Calculated properties

crystal	symmetry	system	theory	remark	result
one substitutional hafnium atom on the molybdenum sublattice 2.3 Å beneath the Mo/Si-terminated (110) facet of tetragonal-phase MoSi2	-	-	r2SCAN+rVV10 on rescaled rev-vdW-DF2 geometries	the same calculation in rev-vdW-DF2 missed its lab check on pure metals	E_sub (Hf replacing Mo, solid Hf and Mo as references) 1.02 eV; E_segr from a like site at 4.6 Å depth to this site (negative if exothermic) -0.14 eV
α-Al2O3	R-3c	Ge on Al's site next to a vacancy of O, net spin 1 μB at charge -2 and 0 μB at charge -3	HISS + one-dimensional multiphonon theory with HSE06 coupling	the same atoms are lower as another defect; a lower electronic state was found; such values missed their lab check badly, and real capture can be far faster	direct multiphonon electron capture cross-section at 300 K, charge state -2 1.8e-19 cm²
bare InAs(110)	-	reaction Ti(NMe2)4 → Ti(NMe2)3* + NMe2* (dissociative adsorption), 1.57 nm² cell	ωB97M-V//r2SCAN+rVV10	not checked against measurements	adsorption energy of the reactant before it reacts (negative values mean binding) -1.47 eV; E(product) − E(separated reactants) -1.03 eV
inward oxygen diffusion at NbSi2(10-12) (Si-terminated)	-	the most weakly bound atom of an adsorbed layer of 4.9 O atoms/nm² (5 per cell), with the others left on the surface, from its most stable site up to 2.15 Å deep to that 2.15 to 4.3 Å deep	BEEF-vdW on rescaled rev-vdW-DF2 geometries	not checked against measurements; not the effective barrier, as the route passes a lower minimum that would trap the atom	transition-state energy relative to the initial state, excluding zero-point energy 2.36 eV
ZnO (P63mc) with Mo on 6.25% of the Zn sites (2.6×10²¹ cm⁻³)	-	periodic array of neutral dopants, at the undoped r2SCAN lattice, site symmetry m, no spin-orbit coupling	TASK on r2SCAN geometries	not checked against measurements; another form is close in energy, and other methods may prefer it; dopant states pin the Fermi level, so the carrier count is an estimate	E − E_VBM of the second-lowest majority-spin Mo d level in the conduction band, band average 4.05 eV; second-lowest majority-spin Mo d conduction-band level bottom above the VBM 3.51 eV; top of the second-lowest majority-spin Mo d level in the conduction band above the valence band edge 4.63 eV; filling of the second majority-spin Mo d level counted up from the lowest, in the conduction band 0.0 %; share on Mo of the second-lowest majority-spin Mo d level in the conduction band 54 %
Cl/Si(100)-(2×1) (two Cl per dimer, one on each atom)	-	one impact of a neutral 25 eV Ne atom, incident along the normal, on a line that passes 1.91 Å from Si 1.2 Å below the top and 0.14 Å from Si 2.5 Å below the top, slab at 0 K	r2SCAN molecular dynamics	not checked against measurements; the slab is thin for this impact; one trajectory, not a mean	Ne kinetic energy after reflection 0.19 eV; ratio of outgoing to incoming kinetic energy for scattered neon 0.8 %; final polar angle of the scattered Ne atom relative to the surface normal 9 °; angular deflection of the scattered neon from its initial direction 171 °
amorphous In-Ga-Zn-O (In:Ga:Zn = 2:1:3)	-	O atom (bonded to 1 In and 3 Zn; to 2 In and 2 Zn without the defect; 3.72 Å from the defect) at an O vacancy (charge 0; the missing O was bonded to 3 In and 1 Zn; nearest metals In at 2.2 Å, In at 2.3 Å, Zn at 2.4 Å, Zn at 3.2 Å and Zn at 3.2 Å)	r2SCAN	not checked against measurements; a learned potential made the glass; it may ionize in a larger cell; includes a lasting rearrangement of the glass; with the core hole its sign may differ	O 1s XPS binding energy shift (initial-state approximation) referenced to the mean of all O sites in the defect-free film -0.33 eV; initial-state O 1s core-level binding energy shift relative to the same atom in the defect-free structure 0.09 eV
β-Si3N4(0001) covered with NH2 (6.0 nm⁻²) and NH (6.0 nm⁻²)	-	band of the antisymmetric N-H stretch of NH2 bonded to Si (one mode per cell) at the reacting site after the step Ru(chd)(CO)3 → Ru(chd)(CO)2* + CO (chd = 1,3-cyclohexadiene), 1.5 nm² cell	PBEsol	such values missed their lab check in r2SCAN+rVV10; the product may have lower forms	harmonic vibrational wavenumber ν̃ 3482 cm^-1
gaseous Si(nBu)Cl2	-	name: butyldichlorosilicon	binary-encounter-Bethe (BEB) theory on Hartree-Fock orbitals with an ωB97M-V threshold	this method missed its lab check	peak electron-impact TICS 19.4 Å²
Pt atom inserted into amorphous Zr41Si11N48	-	relaxed from the largest voids, mean over sites	PBEsol on r2SCAN geometries	not checked against measurements; a learned potential made the glass	formation energy in the Pt-rich limit (bulk Pt reference) -0.62 eV
the reaction N2H4* → NH2NH* + H* on Ru(10-15) precovered with 1.2 chd per nm²	-	1.69 nm² cell, chd: 1,3-cyclohexadiene	r2SCAN+rVV10//rev-vdW-DF2	not checked against measurements	reaction energy for separately adsorbed reactants and products -0.91 eV
hydroxyl-covered m-HfO2(-111) with terminal OH at 2.3/nm², bridging OH at 2.3/nm² and H2O at 2.3/nm²	-	N atom (in C6H19HfN3; bonded to 2 C and Hf, and to Hf of the surface) of reacted Hf(NMe2)4 (split into C6H19HfN3 (with H from the slab, on Hf and O) and C2H7N (with H from the slab, with no bond to the surface)), coverage 0.76 per nm²	r2SCAN ΔSCF on r2SCAN+rVV10 geometries	not checked against measurements; other products may be lower	N 1s core-electron binding energy shift (ΔCEBE) relative to N coordinated by 2 C and one Hf in the free TDMAH molecule -0.15 eV; initial-state N 1s CLS vs N bonded to 2 C and Hf in Hf(NMe2)4(g) 0.98 eV; screening component of ΔE_B(N 1s) vs. N bound to 2 C and Hf in TDMAH vapor -1.13 eV
amorphous In-Ga-Zn oxide (In:Ga:Zn = 4:2:3)	-	Zn atom (bonded to 4 O; to 5 O without the defect; 1.92 Å from the defect) at an O vacancy (charge 0; the missing O was bonded to 1 In, 1 Ga and 1 Zn; nearest metals Ga at 1.7 Å, Zn at 1.9 Å, In at 2.4 Å, Zn at 3.0 Å and Zn at 3.5 Å)	LAK on r2SCAN geometries	such values missed their lab check; a learned potential made the glass	electric quadrupole interaction constant C_Q(⁶⁷Zn) 14.6 MHz
Ge dangling bond with three Ge back-bonds in the presence of added OH, near the SiO2/Ge(001) interface	-	1.0 Å into the Ge from interface 2	HSE06	one site in one model; shallow levels aren't counted; a lower structure may be missing; its depth differs with its charge	charge state stable for all Fermi levels in the Ge band gap 0.00 e
an extra Ir atom in amorphous MgSiO3	-	charge +1, mean over cells	PBEsol on r2SCAN geometries	not checked against measurements; a learned potential made the glass	ΔE‡ for 10 Å migration from the lowest-energy site 2.34 eV
interstitial O near the interface of SiO2 on the polar faces of Al0.25Ga0.75N	-	0.3 Å into the amorphous SiO2 from interface 2, the N face, (000-1), of Al0.25Ga0.75N against SiO2, bonded to 1 Ga + 1 O + 1 Si at charge +2, bonded to 1 Ga + 1 Si at charge -2	r2SCAN	one site in one model; the defect moves or rebonds away from this site; not converged with the cell's size; an unsure charge correction; its depth differs with its charge; the same calculation in HSE06 missed its lab check	thermodynamic charge-state transition energy (0/-2) from the valence band top of Al0.25Ga0.75N 1.43 eV
B3-type AlN with cation-site occupancies of 16.7% Zn and 16.7% Ge	-	stress-free, one quasi-random Al32Zn8Ge8N48 cell	r2SCAN+rVV10	-	N effective coordination number 3.9; mean interatomic distance from N to its bonded neighbors 1.899 Å
one additional Co atom in a low-density amorphous SiO2 network	-	mean over cells' lowest sites	PBEsol on r2SCAN geometries	not checked against measurements; the glass is a bond-switching model	charge-state transition level (2+/+) referenced to the VBM 1.18 eV; charge-state transition level (+/0) referenced to the VBM 3.01 eV; charge-state transition level (0/−) referenced to the VBM 4.99 eV
β-Ga2O3 (C2/m) with Re on 8.33% of the Ga sites (3.2×10²¹ cm⁻³)	-	periodic array of neutral dopants, site beside 6 O, at the undoped r2SCAN lattice, no spin-orbit coupling	HSE06 on r2SCAN geometries	not checked against measurements	calculated bandgap of the undoped material 4.151 eV
attack of aqueous F⁻, accompanied by NH4⁺, on SiGe (modeled by the GeH2(OH)-SiH3 cluster) with rupture of the Ge–Si bond	-	3 further explicit waters, etchant at 1 mol/L, its parts already together, an alternative to the lowest path found, direct path with no adduct	ωB97M-V/C-PCM//B3LYP-D4	this method missed its lab check; rough, as a constrained structure stands in for a saddle; ωB97M-V's barriers for Ge and SiGe are far above those from measured etch rates	maximum Gibbs energy rise from the reactants or any minimum to a later transition state at 25 °C 137.3 kJ/mol
metathesis reaction Ru(CH3)F4 + Al(CH3)3 → Ru(CH3)2F3 + Al(CH3)2F in the gas phase	-	-	PBE0-D3(BJ)//ωB97X-D3(BJ)	not checked against measurements	reaction enthalpy ΔH_r (298 K) -136.5 kJ/mol
the aqueous cleavage of the Si-O bond of SiF3-OSn(OH)3 (a cluster model of a silicate of Sn) by HF	-	3 further explicit waters, etchant at 1 mol/L, associative path	ωB97M-V/SMD//B3LYP-D4	this method missed its lab check; includes the metal's uptake of water; the metal may hold too few waters; forms with a further bridge, which can be much lower, were left out	electronic energy of the entrance-channel complex relative to the separated-reactant asymptote -110.6 kJ/mol; relative electronic energy of TS1 (Si–F formation and H transfer, separated reactants set to zero) -103.0 kJ/mol; electronic energy of formation of the first intermediate (adduct) from the isolated reactants -135.0 kJ/mol; electronic energy of the second transition state (2 hydrogen transfers) with respect to the isolated reactants -98.9 kJ/mol; electronic energy ΔE of intermediate 2 (adduct) referenced to the free reactants -121.6 kJ/mol; ΔE_el(TS3, Si–O formation) vs. separated reactants -108.3 kJ/mol
cubic copper	Fm-3m, #225	pair of substitutional vanadium (replacing copper) and interstitial oxygen atoms, 108-site supercell, 3.01 Å apart, sharing 3 host neighbours, O beside 6 Cu	r2SCAN	-	local magnetic moment on V 2.19 μ_B; local magnetic moment on O 0.01 μ_B
uncoated wurtzite-phase ZnO (10-10)	-	ordered monolayer of the thiol C11H25NS (R-SH → RS* + H*, R = 11-aminoundecyl, H* on a surface anion), 2.98 molecules per nm², 1 per cell	rev-vdW-DF2	this kind of calculation missed its lab check; such changes were mostly too negative	work function change upon coating (vacuum level shift, no band bending) -0.91 eV
[Ce(H3SiO4)2(H2O)6]²⁺ dissolved in water	-	dodecahedral, singlet, ligand bound by 2 O, protonated at O ×6; ligand, in any protonation state: silicate	B3LYP-D4/C-PCM with no outer waters	-	maximum harmonic frequency ω_max 3831 cm^-1
TaN	P-6m2	Os on Ta's site	optB86b-vdW on r2SCAN geometries	not checked against measurements	Os impurity formation energy, referenced to bulk Os and bulk Ta 4.74 eV
gaseous GaBr3(thf)	-	name: tribromo(tetrahydrofuran)gallium	G0W0@ωB97X-D3(BJ)//ωB97X-D3(BJ)	not checked against measurements	negative of the energy of occupied level 26 relative to vacuum, counted from the highest, degenerate levels grouped 33.5 eV
IrAl3	P63/mmc	(01-12) surface, Na3As-type structure, 16.0 Å slab, relaxed in the 1×1 cell, cut between atomic planes 0.89 Å apart, with Ir and Al outermost on both sides, for the Al atom 0.50 Å below the outermost atom	r2SCAN	-	z − z_bulk (z along the outward surface normal) 0.24 Å; in-plane displacement from the bulk position 0.35 Å; QTAIM atomic charge 1.81 e; shortest Al-Ir interatomic distance 2.426 Å
GaF3(01-12) with an extra GaF3 formula unit	-	reaction Ga(HCOO)2* + F* → GaF(HCOO)2(g) at the added Ga atom (originally bonded to 6 F), 2.01 nm² cell	ωB97M-V//r2SCAN+rVV10	not checked against measurements; a state may be metastable	desorption energy of the etching product 3.58 eV
Mo((CH3)3CN)2(N(CH3)2)2 adsorbed on Mo(321) precovered with 16.2 B per nm²	-	1.67 nm² cell	optB88-vdW//rev-vdW-DF2	the same calculation in rev-vdW-DF2 missed its lab check on clean surfaces; an adsorbed state may be short-lived	ΔE_ads (negative for stable adsorption) -4.22 eV
reaction SiCl4* → SiCl3* + Cl* on Co/Si-terminated CoSi(100) precovered with 1.9 (EtCp) per nm²	-	1.56 nm² cell	optB88-vdW//rev-vdW-DF2	the same calculation in rev-vdW-DF2 missed its lab check on clean surfaces' barriers; DFT didn't follow the whole path	energy barrier for the surface reaction from the adsorbed initial state 0.45 eV
a-GeS2	-	one Cl2 molecule, at one cell's bottleneck, centred 2.29 Å from the nearest atom of the undisturbed glass, closest contact Cl to S 2.82 Å	r2SCAN+rVV10	a learned potential made the glass; for the intact gas, which may also react with the glass	jump length across the barrier 2.5 Å; maximum net host-atom displacement Δr_max for the jump 0.8 Å; activation energy for that single hop out of the shallower well (coarser computational settings) 0.47 eV; E_m of that single hop from its lower-energy site (coarser settings) 0.52 eV